Computed values

monoclinic Hg₃K₂Te₂ (C2/m) by r²SCAN+rVV10 -> cell volume per atom 31.3 Å³ per atom
Na2Ga2TeSe3 (C2) by r²SCAN+rVV10 shifted to the HSE06 gap -> refractive index at 589 nm for light polarized at 10° to a 2.46, index of refraction along b at a wavelength of 589 nm 2.55, index of refraction at 589 nm almost perpendicular to the ab-plane 2.57